Computed values

At the PET-OMat-S (machine-learned potential) level, CoCu₂Ti (P4mm) shows a single-crystal elastic constant C44 of 67.77 GPa and a Poisson's ratio (Voigt–Reuss–Hill average) of 0.403.